Crystal	Space group	Case	Theory	Remark	Result
bare Ta(110)	-	surface Ta atom (bonded to H and 10 Ta, and to B of the adsorbate; level with the adsorbate-free surface's top heavy atom; one of 2 alike) beside reacted B2H6 (split into 2 × BH2 (on Ta) and 2 × H (on Ta)), coverage 0.81 per nm²	r2SCAN on r2SCAN+rVV10 geometries	other products may be lower	Bader charge of Ta (ground state) 0.33 e; Bader charge of Ta (with the core hole, counting its charge) -0.40 e
cubic Mo₃Si	Pm3̄n	tantalum-for-silicon substitution (TaSi)	r2SCAN	-	Bader charge of Ta 0.61 e; magnetic moment of Ta 0 μB; relaxation volume 8.2 Å³; shortest Ta-Mo distance 2.78 Å